r2SCAN+rVV10 gives Y2Ti2Si2H [#139] a maximum local magnetic moment of 0.25 Bohr magnetons, a saturation magnetization of 0.19 T, a spin polarization ratio at the Fermi energy (absolute value) of 21 % and an energy by which FM order is favored over the best competing order of 11 meV per magnetic atom.
DFT-r2SCAN predicts that TiAuAl [#194] has a maximum local magnetic moment of 0.81 Bohr magnetons, a saturation magnetization of 0.00 T, a spin polarization ratio at the Fermi energy (absolute value) of 0.0 % and an energy by which FM order is favored over the best competing order of -13 meV per magnetic atom.
r2SCAN+rVV10 predicts that V2Ga4Ge [#127] has a maximum local magnetic moment of 1.48 Bohr magnetons, a saturation magnetization of 0.00 T, a spin polarization ratio at the Fermi energy (absolute value) of 0.0 % and an energy by which FM order is favored over the best competing order of -57 meV per magnetic atom.
DFT-r2SCAN gives Ti5MoCuGe [#25] (remark: the magnetic order is undecided) a maximum local magnetic moment of 0.17 Bohr magnetons, a saturation magnetization of 0.00 T, a spin polarization ratio at the Fermi energy (absolute value) of 0.0 % and an energy by which FM order is favored over the best competing order of -1 meV per magnetic atom.
DFT-r2SCAN gives TiCo2Ir [P4/mmm] (remark: the magnetic order is undecided) a maximum local magnetic moment of 1.67 Bohr magnetons, a saturation magnetization of 0.64 T, a spin polarization ratio at the Fermi energy (absolute value) of 78 % and an energy by which FM order is favored over the best competing order of 3 meV per magnetic atom.
DFT-r2SCAN gives KIrO3 [#63] a maximum local magnetic moment of 0.32 Bohr magnetons, a saturation magnetization of 0.00 T, a spin polarization ratio at the Fermi energy (absolute value) of 0.0 % and an energy by which FM order is favored over the best competing order of -10 meV per magnetic atom.
r2SCAN+U predicts that Li2NiMnO4 [#119] has a maximum local magnetic moment of 3.04 Bohr magnetons, a saturation magnetization of 0.86 T, a spin polarization ratio at the Fermi energy (absolute value) of 100 % and an energy by which FM order is favored over the best competing order of 5 meV per magnetic atom.
DFT-r2SCAN predicts that MnPt4 [#87] has a maximum local magnetic moment of 4.07 Bohr magnetons, a saturation magnetization of 0.00 T, a spin polarization ratio at the Fermi energy (absolute value) of 0.0 % and an energy by which FM order is favored over the best competing order of -74 meV per magnetic atom.